First-principles data

## h-boron nitride in P6_3/mmc, #194, pair made of a C atom occupying a N lattice site and a C atom occupying a B lattice site, at the measured lattice, charge -1, spin 1/2, about C2v symmetry, nucleus: B with 3 N at 1.44 to 1.46 Å, 2.49 Å from the atom with the most spin, mean of 2 alike
DFT-HSE06 results
nuclear quadrupole coupling constant of ¹¹B: 3.38 MHz
quadrupole asymmetry parameter: 0.10
N↑ − N↓ in the atom's Voronoi cell: 0.032 electrons
s-projected spin magnetization within the atom's PAW sphere: 0.001 electrons
net p-electron spin within the atom's projector augmented-wave sphere: 0.017 electrons